DFT results

Task: estimate the PBE+D3(BJ) result for a nanosheet of 1T-platinum diselenide (3-layer stack).
Answer: energy of cleavage 0.74 J m-2

Q: What does r2SCAN+D3(BJ) give for a nanosheet of trigonal PbHgTe2 [No. 156] (2-layer stack)?
A: The energy of cleavage is 0.26 J m-2.